Simulation summary

Task: estimate the DFT (LDA) result for MnInV$_{2}$O$_{8}$ (No. 12) (remark: doubtful: the cell and its end members may not have kept one structure).
Answer: excess enthalpy over a mechanical mixture of Cmcm MnVO$_{4}$ and Cmcm InVO$_{4}$ 19.19 meV/atom

Q: What does r2SCAN+D3(BJ) give for a neutral Zn vacancy (site 1 of 2) in Zn2SiGeAs4 (I-4) (40-atom cell, from the pure elements) (remark: doubtful)?
A: The energy of formation is 2.43 eV.

Q: What does HSEsol give for ordered Sn$_{0.5}$Ge$_{0.5}$ScSbS$_{4}$ (No. 21)?
A: The calculated band gap E$_{g}$ is 0.42 eV.

Q: What does PET-OMat-S (machine-learned potential) give for TiAlN$_{2}$ (No. 156)?
A: The bulk modulus is 191 GPa.